Computed values

regular Al-Sn bond near the interface of amorphous Al2O3 on SnO(001), 0.7 Å into the SnO from interface 1, total charge 0, reaction: Al-Sn + H2 → Al-H + H-Sn by HSE06+D3(BJ) (remark: one path at one site in one model; not checked against measurements) => reverse activation energy 0.32 eV
otherwise clean GaAs(001)-β2(2×4) surface, reaction AsH2* + H* → AsH* + H2(g) (elimination from an adsorbed fragment; the group's H leaves with the other site's H) at a threefold atom at the trench's edge and the dimer atom that it bears (Ga-AsH2 and As-H), 2.55 nm² supercell by HSE06-D3(BJ)//r2SCAN+rVV10 (remark: not checked against measurements; the path's product lies well above the lowest) => ΔE‡_rev (adsorbed products) 0.22 eV
N dangling bond (backed by two Si) near the interface of Si3N4 on Si(001), 0.0 Å into the Si from interface 2, total charge +1, reaction: among the atoms of N-H + H in a bond of the channel, a step that breaks Si-H and Si-H and forms Si-Si and N-H by r²SCAN (remark: one path at one site in one model; a more direct path may be much lower; the same calculation in HSE06 missed its lab check) => reverse activation energy 2.14 eV
H-covered 2×2 AlN(0001) with adsorbed N adatoms, reaction SiH4(g) + H* → SiH3* + H2(g) (exchange with a surface group; the molecule's H atom bonds to the surface group's H atom, and the rest of the molecule stays on the surface) at a surface N adatom, 1.00 nm² supercell by HSE06-D3(BJ)//r2SCAN+rVV10 (remark: not checked against measurements; the product isn't quite the equation's) => ΔE‡_rev (adsorbed products) 0.09 eV
Si DB (SiO2≡Si•) near the SiO2/strained Si0.75Ge0.25(110) interface (Si0.75Ge0.25 lattice-matched to Si), 1.4 Å into the amorphous SiO2 from interface 1, total charge 0, reaction: Si• + NH3 → Si-NH2 + H by RPBE (remark: one path at one site in one model; the released atom ends up bonded, not free; an end point may not be fully relaxed; more than one step, with one saddle converged; the path dips below its end; not checked against measurements) => reverse activation energy 0.60 eV
regular O atom near the interface of amorphous Al2O3 on β-Ga2O3(-201), 5.4 Å into the amorphous Al2O3 from interface 2, total charge +1, reaction: O-H → H on another O, sought towards the channel's middle by HISS (remark: one path at one site in one model; the products have a lower arrangement; not checked against measurements) => reverse activation energy 0.19 eV
an O vacancy near the interface of HfO2/SiO2 on Si(001), 2.6 Å into the amorphous SiO2 from interface 1, the upper (001) face of Si against SiO2, total charge 0, reaction: among the atoms of Si-Si + HF, a step that breaks F-H and forms Hf-O, O-Hf, Si-H and Si-F by r²SCAN (remark: one path at one site in one model; a more direct path may be much lower; not checked against measurements) => reverse activation energy 4.45 eV
regular Si-O bond near the interface of nitrided SiO2 on 4H-SiC(11-20), 0.7 Å into the amorphous SiO2 from interface 1, total charge 0, reaction: Si-O + HF → Si-F + H-O by HISS (remark: one path at one site in one model; an end point may not be fully relaxed; the path dips below its end; not checked against measurements) => reverse activation energy 0.19 eV, reaction energy 0.99 eV
a Ga dangling bond (backed by three N) near the interface of Si3N4 on the polar faces of GaN, 0.6 Å into the GaN from interface 1, the Ga face, (0001), of GaN against Si3N4, total charge 0, reaction: Ga• + H2 → Ga-H + H by HISS (remark: one path at one site in one model; a route with other bond changes is lower; the released atom ends up bonded, not free; an end point may not be fully relaxed; more than one step, with one saddle converged; not checked against measurements) => reverse activation energy 0.36 eV
SiO2 on a Si(001) substrate, Si dangling bond (backed by three Si, a model of the Pb1 centre) near the interface, 0.6 Å into the Si from interface 2, total charge 0, reaction: Si-H + H2O → Si-OH + H2 by r²SCAN (remark: one path at one site in one model; the products have a lower arrangement; not checked against measurements) => reverse activation energy 1.55 eV, reaction energy -0.04 eV
near-interface indium dangling bond (backed by two arsenic atoms and one oxygen atom) in a stack of HfO2 on indium-terminated InAs(001), 0.3 Å into the InAs from interface 1, the upper cation-terminated (001) face of InAs against HfO2, total charge +1, reaction: In-H + H on an anion → bare In + H2 by HSE (remark: one path at one site in one model; the atom ends bonded to another, not bare; an end point may not be fully relaxed; not checked against measurements) => reverse activation energy 0.16 eV, reaction energy 0.67 eV
N dangling bond bonded to three Ga, close to the interface of Si3N4 on polar Al0.25Ga0.75N faces, 0.9 Å into the Al0.25Ga0.75N from interface 2, the N face, (000-1), of Al0.25Ga0.75N against Si3N4, total charge 0, reaction: N-H + H′2 → N-H′ + HH′ by HSE (remark: one path at one site in one model; an end point may not be fully relaxed; more than one step, with one saddle converged; the path dips below its end; not checked against measurements) => reverse activation energy 0.84 eV
Si(001)-(2×1) with no spectator adsorbates around the reaction site, reaction SiHCl* → SiCl* + H* (decomposition of an adsorbed fragment; the group's H moves to a surface Si atom that is bonded to its site) bridging neighbouring atoms of two dimers in one row (Si and Si), 2.36 nm² supercell by r2SCAN+rVV10 (remark: this method missed its lab check on barriers; a spin crossing wasn't calculated; a state with two lone dangling bonds may have a lower, spin-polarized form; its electronic state is in doubt) => reverse activation energy 0.95 eV
Si0.5Ge0.5(100)(2×1) with one Cl per dimer atom, etch step (*Ge)(*Si)SiCl2 + Cl(g) → (*Si)SiCl3 + *Ge• (Cl• breaking the Si-Ge back bond, from the Si side; once the site has reacted with 1 Cl2), 1.22 nm² supercell by RPBE//r2SCAN+rVV10 (remark: r2SCAN+rVV10 missed its lab check on barriers; includes the strain of a crowded layer; its electronic state is in doubt; one random arrangement of the alloy; semilocal DFT tends to lower or remove radicals' barriers; the saddle covers only a later part of the step; the saddle covers only part of the step) => reverse activation energy 0.65 eV
silicon dangling bond with two Si neighbors and one O neighbor, near the interface between Si(001) and Al2O3, 0.6 Å into the Si from interface 1, the upper (001) face of Si against Al2O3, total charge 0, reaction: Si• + NH3 → Si-NH2 + H by LC-ωPBE (remark: one path at one site in one model; the bonds that change differ from those named; the released atom ends up bonded, not free; not checked against measurements) => reverse activation energy 0.48 eV
As dangling bond (back-bonds to one As, one Ga and one In) near Al2O3 on In0.5Ga0.5As(001) with an As-terminated surface, 1.4 Å into the In0.5Ga0.5As from interface 2, the lower As-terminated (001) face of In0.5Ga0.5As against Al2O3, total charge +1, reaction: As-H + H in a bond of the channel → bare As + H2 by r²SCAN (remark: one path at one site in one model; the bonds that change differ from those named; more than one step, with one saddle converged; the products have a lower arrangement; not checked against measurements) => reverse activation energy 0.91 eV
bare Ge(100), with buckled dimers (p(2×2)), etch step (*Ge)2(*GeBr)GeBr → (*Ge)2GeBr2 + *Ge (Br moving from its neighbour; once the site has reacted with 1 Br2), 1.28 nm² cell by RPBE//r2SCAN+rVV10 (remark: r2SCAN+rVV10 missed its lab check on barriers; other bonds change too; the product isn't quite the equation's; the saddle covers only part of the step; the saddle may be that of another motion) => reverse activation energy 0.59 eV
OH-terminated 4H-SiC(0001) (one OH per surface Si atom), etch step (*C)3Si(OH) + HBr(g) → (*C)3SiBr + H2O(g) (HBr replacing OH), cell area 0.98 nm² by r2SCAN+rVV10 (remark: this method missed its lab check on barriers; a higher saddle may lie on the way; on the hexagonally stacked one of this polytype's two terraces; the saddle covers only a later part of the step; the saddle covers only part of the step; the saddle may be that of another motion) => ΔE‡_rev (adsorbed products → TS) 2.21 eV
amorphous SiO2 with 4.1 F per nm², etch step (*O)2SiF2 + HF(g) + NH3(g) → (*O)SiF3 + *OH + NH3(g) (HF breaking the Si-O back bond, with NH3 as the proton's relay), at the Si that starts bonded to F at 1.56, F at 1.58, O at 1.60 and O at 1.61 Å, whose 1.61 Å bond breaks, 1.45 nm² cell by HSE06-D3(BJ)//r2SCAN+rVV10 with a ωB97M-V cluster correction (remark: r2SCAN+rVV10 missed its lab check on barriers; a barrierless path may exist; a higher saddle may lie on the way; one patch of a glass that a learned potential made; one site of one small amorphous model; the saddle covers only a later part of the step; the saddle covers only part of the step; the surface is metastable, as it has a lower form) => ΔE‡_rev (adsorbed products → TS) 0.12 eV
2×1 reconstruction of the clean Si(001) surface, reaction GeH4(g) → GeH3* + H* (dissociative adsorption; GeH3 goes to the Si atom and H to the As atom) at the two atoms of one dimer (bare Si and bare As), 2.36 nm² supercell by HSE06-D3(BJ)//r2SCAN+rVV10 (remark: r2SCAN+rVV10 missed its lab check on barriers; a lower path may exist; its electronic state is in doubt; other bonds change too; the product isn't quite the equation's) => reverse activation energy 0.63 eV
O vacancy in the near-interface region of amorphous Al2O3 on (001)-oriented bixbyite In2O3, 2.4 Å into the bixbyite In2O3 from interface 1, total charge +2, reaction: H in the O vacancy + H on a nearby anion → the vacancy + H2 by HSE (remark: one path at one site in one model; not checked against measurements) => reverse activation energy 0.17 eV
Ga dangling bond back-bonded to three N atoms near the interface of SiO2 on the polar faces of GaN, 0.7 Å into the GaN from interface 1, the Ga face, (0001), of GaN against SiO2, total charge 0, reaction: Ga-H → bare Ga + H on a nearby anion by r²SCAN (remark: one path at one site in one model; the end is hardly a minimum; not checked against measurements) => reverse activation energy 0.02 eV, reaction energy 1.67 eV
pristine Si–O bond near the a-SiO2/a-InGaZnO4 interface (structural model 2), 0.8 Å into the amorphous SiO2 from interface 2, total charge 0, reaction: Si-O + H2O → Si-OH + H-O by HSE (remark: one path at one site in one model; an end point may not be fully relaxed; more than one step, with one saddle converged; the path dips below its end; not checked against measurements) => reverse activation energy 0.27 eV
clean w-ZnO(10-10), ligand transfer O* + CCl4 → O-CCl3* + Cl*, which hands Cl to a top Zn atom (originally bonded to 3 O), 1.34 nm² supercell by RPBE//r2SCAN+rVV10 (remark: not checked against measurements; other bonds change too) => reverse activation energy 3.07 eV
Cl-terminated rutile TiO2(110) with terminal and bridging chlorine coverages of 2.6 and 2.6 nm⁻², respectively, etch step *TiCl2 + *O + HF(g) + HF(g) → *TiCl2-F + *O-H + HF(g) (HF splitting its H-F bond over TiCl2 and O, with a second HF as the proton's relay), 1.15 nm² cell, site where one titanium atom initially has bonds of 1.83, 1.84, 1.96 and 2.01 Å to oxygen and 2.47 and 2.50 Å to chlorine by RPBE//r2SCAN+rVV10 (remark: not checked against measurements; a barrierless path may exist; a higher saddle may lie on the way; includes the strain of a crowded layer; other bonds change too; sensitive to the slab's thickness; the barrier may be largely the molecule's release from another site; the product isn't quite the equation's; the saddle covers only a later part of the step; the saddle covers only part of the step) => barrier for the reverse step, starting from the adsorbed products 0.92 eV
defect-free O site near the all-amorphous interface of HfO2 on In2O3, 1.6 Å into the amorphous In2O3 from interface 2, total charge +1, reaction: O-H → H on another O, sought towards the channel's middle by HSE (remark: one path at one site in one model; not checked against measurements) => reverse activation energy 0.57 eV
adsorbate-free Ir(111), reaction AlHMe2 → AlMe2* + H* (dissociative adsorption), 1.02 nm² supercell by r2SCAN+rVV10 (remark: this method missed its lab check on barriers; a higher saddle may lie on the way; other bonds change too; the saddle covers only a later part of the step; the saddle may be that of another motion) => reverse activation energy 0.20 eV
β-Si3N4(0001) with a mixed termination of 6.0 NH2 nm⁻² and 6.0 NH nm⁻², etch step (*N)2(*NH)SiBr + HF(g) → (*N)2SiBrF···*NH2 (HF adding across the Si-N back bond (to *NH)), cell area 1.50 nm² by r2SCAN+rVV10 (remark: this method missed its lab check on barriers; a higher saddle may lie on the way; other bonds change too; the product isn't quite the equation's) => reverse activation energy 1.68 eV
an O vacancy near the interface of orthorhombic Hf0.5Zr0.5O2(100) on amorphous Al2O3, 0.0 Å into the amorphous Al2O3 from interface 1, total charge 0, reaction: among the atoms of the O vacancy + H2, a step that breaks Al-H and Al-H and forms Zr-H and Hf-H by HSE (remark: one path at one site in one model; a more direct path may be much lower; a higher saddle may be missing; more than one step, with one saddle converged; the products have a lower arrangement; not checked against measurements) => reverse activation energy 0.95 eV
defect-free O site near the all-amorphous interface of Al2O3 on InGaZnO4, 1.6 Å into the amorphous InGaZnO4 from interface 2, total charge +1, reaction: O-H → H on another O, sought towards the channel's middle by HISS (remark: one path at one site in one model; an end point may not be fully relaxed; may include a change elsewhere in the stack; the products have a lower arrangement; not checked against measurements) => reverse activation energy 0.53 eV
near-interface V_O, amorphous HfO2 on 1L WS2, 2.1 Å into the amorphous HfO2 from interface 1, total charge +1, reaction: H in the O vacancy → the vacancy + H on a nearby anion by HISS (remark: one path at one site in one model; the products have a lower arrangement; not checked against measurements) => reverse activation energy 0.38 eV, reaction energy 2.37 eV
Ge DB backed by three Ge atoms near the Ge(001)/Al2O3 interface, 0.7 Å into the Ge from interface 1, the upper (001) face of Ge against Al2O3, total charge +1, reaction: Ge-H → bare Ge + H in a nearby bond by HSE (remark: one path at one site in one model; the bonds that change differ from those named; an end point may not be fully relaxed; more than one step, with one saddle converged; not checked against measurements) => reverse activation energy 0.11 eV